First-principles data

| compound | system | functional | remark | result |
|---|---|---|---|---|
| otherwise hydrogen-terminated Si(110) surface | reaction SiHCl3(g) → SiCl3* + H* (dissociative adsorption) at two top atoms that face each other across a trough (bare Si and bare Si), 1.25 nm² cell | transition-state theory on rev-vdW-DF2//r²SCAN+rVV10 | r2SCAN+rVV10 missed its lab check on barriers | log10 of the reaction rate per free site in s⁻¹ from the gas at 1 Torr and 400 °C 3.3; log10 of the reaction rate per free site in s⁻¹ from the gas at 1 Torr and 600 °C 3.1; log10 of the reaction rate per free site in s⁻¹ from the gas at 1 Torr and 800 °C 3.0; log10 of the reaction rate per free site in s⁻¹ from the gas at 1 Torr and 1000 °C 3.0; log₁₀ of the first-order rate constant for reaction from the adsorbed state, in s⁻¹, at 400 °C 12.2; log₁₀ of the first-order rate constant for reaction from the adsorbed state, in s⁻¹, at 600 °C 12.3 |
| H-terminated Ge(110) (one H per surface Ge atom) | etch step (*Ge)(*GeH)Ge(OH)2 + H2O(g) → (*GeH)Ge(OH)3 + *GeH (H2O breaking the Ge-Ge back bond; once the site has reacted with 1 H2O), 1.36 nm² cell | transition-state theory on RPBE//r²SCAN+rVV10 | r2SCAN+rVV10 missed its lab check on barriers | log10 of the reaction rate per free site in s⁻¹ from the gas phase at 1 Torr and 25 °C -10.9; log10 of the reaction rate per free site in s⁻¹ from the gas phase at 1 Torr and 250 °C -5.0; log10 of the reaction rate per free site in s⁻¹ from the gas phase at 1 Torr and 600 °C -1.7 |
| OH-terminated α-cristobalite SiO2(101) with 4.9 OH nm⁻² as single silanols | reaction O-Zr(NEtMe)3* + H2S → O-Zr(NEtMe)2(SH)* + HNEtMe (co-reactant's ligand exchange; following O-H* + Zr(NEtMe)4 → O-Zr(NEtMe)3* + HNEtMe; the grafted Zr is bonded to one O and one OH of the surface), 1.63 nm² cell | transition-state theory on RPBE//r²SCAN+rVV10 | r2SCAN+rVV10 missed its lab check on barriers | log10 of the reaction rate per free site (s⁻¹) from the gas phase at 1 Torr and 400 °C 1.3; log10 of k in s⁻¹ for the step from an intermediate over the barrier at 100 °C 1.4; log10 of k in s⁻¹ for the step from an intermediate over the barrier at 200 °C 3.3; log10 of k in s⁻¹ for the step from an intermediate over the barrier at 300 °C 4.5; log10 of k in s⁻¹ for the step from an intermediate over the barrier at 400 °C 5.4 |